Q: What does DFT-r2SCAN give for LaMg8Al4 (space group I4/mmm, tetragonal)?
A: The formation energy per atom is -0.12 eV per atom.